Simulation summary

Compound & System & Functional & Remark & Transition level below conduction band (0/-1) [eV] & Transition level below conduction band (-1/-2) [eV] \\
\hline
an interstitial O2 molecule in amorphous InGaZnO4 of low density (5.53 g/cm³) & at a site beside a void where it rests at charge 0 as a triplet O2 molecule, with O bonded to no metal, and O bonded to no metal & DD-PBE0 & a learned potential made the glass; not checked against measurements, and a related check on crystals missed; one site in one model; includes a lasting rearrangement of the glass & 0.94 & 1.07 \\